Computed values

Task: estimate the PET-OMat-S (machine-learned potential) result for La3YO6 (space group Cm).
Answer: average volume per atom 15.9 Å³/atom

Q: What does r2SCAN+SOC give for InHg2AgSe2S2 (space group Cm)?
A: The average volume per atom is 26.8 Å³/atom.